Computed values

Crystal, Symmetry, Theory, Mass per unit volume [g/cm^3], Nearest-neighbor distance averaged over all atoms [Å], Lattice parameter along the a axis [Å], Unit-cell edge length c [Å], Mean Hf-site bond distance (CN = 12) [Å]
HfPt4, I4/m, DFT (r2SCAN), 19.75, 2.811, 6.339, 4.012, 2.841